The band of the Ir-C stretch of CH3 bonded to Ir (one mode per cell) at the reacting site after the step SiMe3* → SiMe2* + Me* (earlier: SiMe3(NMe2) dissociates at its bond to NMe2) on clean Ir(111) surface (cell area 1.0 nm²) was studied in rev-vdW-DF2 (remark: the product may have lower forms), where its mean length of the stretching bonds equals 2.128 Å.

Within PBEsol, the band of the La-O stretch of O bonded to Hf and La (mixed with the skeletal bend at Hf bonded to three N and O; 2 modes per cell) at the reacting site after the step La-O-H* + Hf(NMe2)4 → La-O-Hf(NMe2)3* + HNMe2 (earlier: LaCp3 binds at O-H and loses Cp as CpH, then H2O replaces the grafted group's Cp with OH, releasing CpH (twice)) on α-cristobalite SiO2(101) with 4.9 single silanols per nm² (1.6 nm² cell) (remark: another conformer than in r2SCAN+rVV10; other bonds also changed, which the equation doesn't show; the product may have lower forms) is found to have a mean length of the stretching bonds of 2.228 Å.

Within rev-vdW-DF2, the band of the Si-O stretch of O bonded to Ga and Si (one mode per cell) at the reacting site after the step O-H* + Si2Cl6 → O-Si(SiCl3)Cl2* + HCl (SiCl3 = trichlorosilyl) on amorphous InGaZnO4 with 6.9 OH per nm² (1.2 nm² cell) (remark: one small patch, and a learned potential made the glass; the product may have lower forms) is found to have a mean length of the stretching bonds of 1.605 Å.

The band of the symmetric N-H stretch of NH2 bonded to Si (the lower in wavenumber of 2 such; one mode per cell) at the reacting site after the step N-H* + SiMe3(NMe2) → N-SiMe3* + HNMe2 on amorphous Si3N4 with 4.3 NH2 and 4.3 NH per nm² (1.2 nm² cell) was studied in rev-vdW-DF2 (remark: one small patch, and a learned potential made the glass; the product may have lower forms), where its mean length of the stretching bonds equals 1.025 Å.

Within rev-vdW-DF2, the band of the antisymmetric C-H stretch of CH3 bonded to N (the higher in wavenumber of 2 such; 3 modes per cell) at the reacting site after the step C-H* + Hf(NMe2)4 → C-Hf(NMe2)3* + HNMe2 on H-terminated diamond(111) (one H per surface C atom) (cell area 0.9 nm²) (remark: the product may have lower forms) is found to have a mean length of the stretching bonds of 1.104 Å.

The band of the symmetric Si-Cl stretch of Cl bonded to Si (one mode per cell) at the reacting site after the step SiCl2(g) → SiCl2* (at neighbouring atoms of two dimers in one row (bare Ge and bare Ge)) on clean Si(001)-2×1 (2.4 nm² cell) was studied in r2SCAN+rVV10 (remark: the product may have lower forms), where its mean length of the stretching bonds equals 2.064 Å and its Cartesian force constant between the bond's two atoms (along the bond) equals 13.6 eV/Å².

Within PBEsol, the band of the Ge-Cl stretch of Cl bonded to Ge (one mode per cell) at the reacting site after the step MoO2Cl2 → MoO2Cl* + Cl* on bare Ge(100), with buckled dimers (p(2×2)) (1.3 nm² cell) (remark: the product may have lower forms) is found to have a mean length of the stretching bonds of 2.196 Å.

The band of the Al-N stretch of NH2 bonded to Al and Hf (2 modes per cell) at the reacting site after the step N-H* + N-Hf(NH2)3* → (N)2Hf(NH2)2* + NH3 (earlier: HfCl4 binds at N-H and loses Cl as HCl, then NH3 replaces the grafted group's Cl with NH2, releasing HCl (three times)) on AlN(10-10), with one NH2 on each top Al and one H on each top N (0.9 nm² cell) was studied in PBEsol (remark: the product may have lower forms), where its mean length of the stretching bonds equals 1.891 Å.

The band of the O-H stretch of hydrogen-bonded OH bonded to Hf and two La (one mode per cell) at the reacting site before the step O-HfCl3* + H2O → O-HfCl2(OH)* + HCl (earlier: HfCl4 binds at O-H and loses Cl as HCl) on hydroxylated hexagonal La2O3(0001) at a coverage of 10.0 OH per nm² (cell area 1.2 nm²) was studied in PBEsol (remark: one of several forms of this termination), where its mean length of the stretching bonds equals 1.007 Å.

Within rev-vdW-DF2, the band of the O-H stretch of hydrogen-bonded OH bonded to three Al (the higher in wavenumber of 2 such; one mode per cell) at the reacting site after the step O-H* + HfCl4 → O-HfCl3* + HCl on surface-hydroxylated α-Al2O3(1-102) with both non-bridging (4.1 nm⁻²) and bridging (4.1 nm⁻²) OH (cell area 1.2 nm²) (remark: the product may have lower forms) is found to have a mean length of the stretching bonds of 1.035 Å.

Within PBEsol, the band of the C-H stretch of CH3 bonded to C (mixed with the C-H stretch of CH2 bonded to C and two Rh; the higher in wavenumber of 2 such; one mode per cell) at the reacting site before the step Et* + H* → C2H6 (earlier: C2H6 dissociates at a bond to H) on clean Rh(111) surface (cell area 1.0 nm²) is found to have a mean length of the stretching bonds of 1.107 Å.

Within PBEsol, the band of the N-H stretch of weakly hydrogen-bonded NH bonded to three Ga (one mode per cell) at the reacting site before the step N-H* + SiMe3(NMe2) → N-SiMe3* + HNMe2 on GaN(10-10) with 1 ML NH2 atop surface Ga and 1 ML H atop surface N (one per site) (cell area 1.0 nm²) is found to have a mean length of the stretching bonds of 1.040 Å.

Within PBEsol, the band of the Mo-O stretch of O bonded to Mo and Ru (one mode per cell) at the reacting site after the step MoO2Cl* → MoO2* + Cl* (earlier: MoO2Cl2 dissociates at its bond to Cl) on clean Ru(0001) surface (cell area 1.0 nm²) (remark: the product may have lower forms) is found to have a mean length of the stretching bonds of 1.807 Å.

The band of the antisymmetric C-H stretch of CH3 bonded to Si (6 modes per cell) at the reacting site after the step O-H* + SiMe3(NMe2) → O-SiMe3* + HNMe2 on TiN(111):O (full layer at next-N sites) with H on 1 in 3 O (cell area 0.9 nm²) was studied in r2SCAN+rVV10 (remark: an idealized termination; the product may have lower forms), where its mean length of the stretching bonds equals 1.093 Å and its Cartesian force constant between the bond's two atoms (along the bond) equals 30.3 eV/Å².

Within r2SCAN+rVV10, the band of the Hf-O stretch of OH bonded to two Hf (the lower in wavenumber of 2 such; one mode per cell) at the reacting site before the step O-HfCl3* + H2O → O-HfCl2(OH)* + HCl (earlier: HfCl4 binds at O-H and loses Cl as HCl) on HfO2(-111) (monoclinic, hydroxylated, terminal OH 2.3/nm², bridging OH 2.3/nm²) (cell area 1.3 nm²) is found to have a mean length of the stretching bonds of 2.146 Å and a Cartesian force constant between the bond's two atoms (along the bond) of 6.4 eV/Å².

The band of the C-H stretch of CH3 bonded to C (one mode per cell) at the reacting site after the step Pt(MeCp)Me3 → Pt(MeCp)Me2* + Me* on clean Mo(110) surface (cell area 1.1 nm²) was studied in PBEsol (remark: other bonds also changed, which the equation doesn't show; the product may have lower forms), where its mean length of the stretching bonds equals 1.106 Å.

Within PBEsol, the band of the S-H stretch of weakly hydrogen-bonded SH2 bonded to Zn (the 2nd highest in wavenumber of 3 such; one mode per cell) at the reacting site before the step S-H* + SiMe3(NMe2) → S-SiMe3* + HNMe2 on zinc-blende ZnS(110) with 1 ML of H2S (one per surface Zn), one-third dissociated into SH and H (cell area 1.2 nm²) is found to have a mean length of the stretching bonds of 1.391 Å.

The band of the C-O stretch of CO bonded to Mo (the lower in wavenumber of 2 such; 4 modes per cell) at the reacting site after the step Mo(CO)6 → Mo(CO)5* + CO* on clean Al(111) surface (cell area 1.1 nm²) was studied in PBEsol (remark: the product may have lower forms), where its mean length of the stretching bonds equals 1.158 Å.